## CsTlNi$_2$Cr$_3$O$_{12}$ in P2$_1$3, cubic
r²SCAN+U results
atomic volume: 15 Å³ per atom

## ordered Cs$_{0.5}$Rb$_{0.5}$Au in Fm$\bar{3}$m, cubic
r²SCAN results
atomic volume: 37 Å³ per atom

## Fe3Ge2O8 in C2/m, temperature: 300
Boltzmann equation in r²SCAN+U results
mean relative phonon linewidth at room temperature (r2SCAN+U): 1.7 %
relative contribution of phonon coherences to the lattice thermal conductivity at room temperature (BTE, r2SCAN+U): 4.36 %

## ordered Sn$_{0.5}$Ge$_{0.5}$Te in R3m, rhombohedral, temperature: 300, bands: hse06, carriers: electrons, doping: 19
strained cells' stresses (r²SCAN+rVV10) results
input longitudinal modulus for the AMSET calculation: 68 GPa